Computed values

At the r²SCAN level, a neutral vacancy on the tellurium sublattice (V_Te) in BeGaAlTe4 (I-4, #82) (35-atom supercell) shows a calculated largest gap near E_F of 1.195 eV and a calculated gap between the highest occupied and lowest unoccupied levels of 1.195 eV.

According to GGA-PBEsol, a (010) thin film of TaPd6Cu5 (thickness ≈ 12 Å, indexed as {110} in the underlying tetragonal cell, Ni substituted for the outermost Cu) has a near-E_F spin polarization of -31.04 %.

According to PBEsol+DMFT, La3Rh2PtSn3 (P-62m) has a largest persistent d-electron local moment in the paramagnet of 0.061 μB, a highest instantaneous on-site magnetic moment of the d electrons of 1.177 μB and a quasiparticle mass enhancement 1/Z of 1.040.

At the PET-MAD-S 1.6 (machine-learned potential) level, W2TiSiC4 (P3m1, #156) (remark: without LO-TO splitting) shows an ω_max(Γ) of 767 1/cm.

According to GGA-PBEsol, Ga4Al3N7 (Cm, #8) has a ΔH_f of -0.95 eV per atom.

According to rVV10, a sheet of SnBiSbTe4 has an ionization energy of 5.12 eV.

According to mBEEF, neutral antisite titanium on the gallium sublattice (Ti_Ga) (site 1 of 2) in Ti2Ga5 (P4/mbm, #127) (42-atom supercell) has a D(E) averaged from about 0.4 eV below to about 0.4 eV above E_F of 0.561 states/eV per atom.

At the HSEsol level, GaAl2AsSb2 (Cm) shows a calculated E_g of 1.36 eV.

At the HSE level, a (100)-oriented surface of Y2Pd2In (P4/mbm, #127) (15.3 Å thick film) shows a D(E) averaged from about 0.2 eV below to about 0.2 eV above E_F of 0.467 states/eV per atom.

According to HSE06+D3, a two-dimensional crystal of Al2Si2P3Br3 (P31m, #157) (4 ML) has a calculated direct band gap of 2.562 eV.

At the HSE level, a (110)-oriented surface of Mg3Ir2Ag (P4/mmm, #123) (6.7 Å thick film) (remark: doubtful: it includes the strain energy of another functional's geometry) shows a surface energy γ of 1.65 J/m².

According to HISS, a (001)-oriented surface of Ta5Sb4 (I4/m, #87) (5.3 Å thick film) has a work function of 4.69 eV.